formula; symmetry; case; method; remark; result
monoclinic HfO2; P21/c; W on Hf's site; PBE0; some electrons of W_Hf(-3) may be the host's own; metastable (3-/2-) thermodynamic transition level above the valence band edge 5.68 eV
baddeleyite (zirconia); -; F substituting for O paired with Sr substituting for Zr (F_O–Sr_Zr); HSE06; -; "metastable (-/0) thermodynamic transition level above the valence band edge 0.91 eV; metastable (-/0) thermodynamic transition level below the conduction band edge 4.30 eV"